Simulation summary

| Compound | Symmetry | System | Theory | Remark | Result | observed |
|---|---|---|---|---|---|---|
| MgHgS₂ | Pna2₁ | - | PBEsol | - | enthalpy of formation -0.81 eV/atom | - |
| TaNbSbO₇F | Amm2 | - | r²SCAN | doubtful: the cell and its end members may not have kept one structure | mixing enthalpy with respect to Cmmm Nb₂SbO₇F and Cmmm Ta₂SbO₇F -0.080 meV per atom | - |
| V5Pd | C2/m | (110) surface, 11.4 Å film | SevenNet-0 (machine-learned potential) | - | surface energy σ 2.59 J m⁻² | - |
| (110)-oriented MgYScAl surface | F4̄3m | 7.5-Å-thick slab | HSE06 | doubtful: it includes the strain energy of another functional's geometry | surface energy σ 1.19 J m⁻² | - |
| (110)-oriented AuO surface | P2₁/c | 14.0-Å-thick slab | HISS | - | CBM depth below vacuum 6.38 eV | - |
| Ti₂Pt₂CoCu₃ | Pm | - | HSE06 | - | calculated electronic band gap 0.00 eV | - |
| (112̄0)-oriented KAgF₆ surface | R3̄m | 3.8-Å-thick slab | r²SCAN | - | IP 9.91 eV | - |
| In₃Ga₂P₄Sb | Cm | - | GFN1-xTB (tight binding) | - | V/N 25.9 Å^3/atom | - |
| Pd6AlSn2 | P-62m | - | r²SCAN | - | a-axis length 7.019 Å; c-axis length 3.435 Å; mass density 10.23 g/cm³; avg. NN distance rNN 2.583 Å; min. internuclear distance 2.480 Å | - |
| Hf₆CN₅ | R3̄ | P_N (site 1 of 3), substituted fraction x = 1/20 | HSE06 | doubtful: it includes the strain energy of another functional's geometry | ΔE_sub 3.04 eV | - |
| (110)-oriented BaCa₂Mg surface | P4/mmm | 8.3-Å-thick slab | MS-PBEl | doubtful: it includes the strain energy of another functional's geometry | surface energy σ 0.38 J m⁻² | - |
| BaSrTe2 | R3m | - | LDA | - | calculated direct gap Eg,dir 2.016 eV | - |
| Sr₂Ni₃ | P3̄m1 | - | r²SCAN | - | enthalpy of formation -0.05 eV/atom | - |
| Rh8Pt | I4/mmm | (110) surface, 11.4 Å film | TM | - | near-Fermi-level density of states (DOS, window half-width ≈ 0.2 eV) 1.508 states/eV per atom | - |
| NbVMo2 | Fm-3m | - | r2SCAN+SOC | - | near-Fermi-level density of states (DOS, window half-width ≈ 0.2 eV) 0.651 states/eV per atom; average band velocity magnitude at EF 6.798 10⁵ m/s | - |
| MgBi₄O₈ | P1̄ | F_O (next to 3 Bi), dopant: F, 6.25% | HSE06 | - | calculated E_gap (HOMO-LUMO) 0.798 eV; total magnetic moment per cell 0.999 μ_B; largest on-site spin moment 0.192 μ_B | - |
| (101)-oriented BaCaZn surface | P4/nmm | 11.1-Å-thick slab | r2SCAN+SOC | doubtful: it includes the strain energy of another functional's geometry | surface energy σ 0.58 J m⁻² | - |
| Hf3Zr4N7 | R3 | - | r²SCAN | - | a-axis length 8.530 Å; c-axis length 7.910 Å | - |
| Ti3V2N4 | C2/m | (110) surface, 11.1 Å film | HSE12s | - | near-Fermi-level density of states (DOS, window half-width ≈ 0.2 eV) 0.199 states/eV per atom | - |
| Li₂PbGeS₃Se | Cm | - | LDA | - | calculated largest eigenvalue gap in the neighborhood of the Fermi level 1.829 eV; calculated E_gap (HOMO-LUMO) 1.829 eV | - |
| Al2O3 | P63/mmc | (10-10) surface, 5.2 Å film | sX-LDA | - | calculated electronic band gap 4.52 eV | bulk Al2O3 (phase not stated): band gap 8.8 eV |
| URuGa | P31m | V_Ga[0], vs. pure elements, 27 atoms/cell | MACE-MPA-0 (machine-learned potential) | - | E_form 1.52 eV | - |
| Cs₃CrF₆ | Fm3̄m | - | PET-OMat-S (machine-learned potential) | - | compression modulus 30 GPa | - |
| HfZrS₃Se | C2/m | sheet, 2 ML | MACE-MPA-0+D3(BJ) (machine-learned potential) | - | energy of cleavage 0.44 J m⁻² | - |
| K₂SeSO₈ | P1 | - | HSE06 | doubtful: it relaxed to a cell whose proportions differ from the given one's by over 8% | electron effective mass m* 1.68 mₑ | - |
| (112̄0)-oriented BaPdNiGa surface | R3m | 6.4-Å-thick slab | r²SCAN | - | avg. NN distance rNN 2.591 Å; slab thickness d between the centres of the outermost atoms 4.929 Å; min. internuclear distance 2.381 Å | - |
| SiSe₂ | P2₁/c | Cr_Si (site 1 of 2), substituted fraction x = 1/8 | r2SCAN+D3(BJ) | - | a-axis length 6.354 Å; lattice constant b 16.74 Å; c-axis length 6.207 Å; average of the 4 shortest interatomic distances from the doping site 2.323 Å; atomic volume change ΔΩ/Ω0 -0.557 % | - |
| chalcopyrite CdSiSb₂ | - | - | r²SCAN | - | elastic modulus C33 69.80 GPa; elastic modulus C44 34.92 GPa; Poisson's ratio (Hill) 0.284; longitudinal sound speed in the polycrystalline material 4.047 km/s; shear sound speed (polycrystalline) 2.224 km/s; Debye characteristic temperature from elastic data 236.5 K | - |
| (110)-oriented Mg₂NbPd₃ surface | P4/mmm | 6.2-Å-thick slab | HSE06 | - | work function Φ 3.99 eV | - |
| Ag₆Cu₅Al | Amm2 | V_Cu[0] (next to 4 Ag and 8 Cu), vs. pure elements, 36 atoms/cell | r2SCAN+rVV10 | - | E_form 0.76 eV | - |
| GeBi₂Sb₂Te₇ | P3̄m1 | Br_Te (next to 3 Sb), substituted fraction x = 1/21 | PBEsol | doubtful: it includes the strain energy of another functional's geometry | ΔE_sub -0.16 eV | - |
| Cr₃As | Pm3̄n | Cᵢ[0], vs. pure elements, 32 atoms/cell | r²SCAN | doubtful | E_form 4.05 eV | - |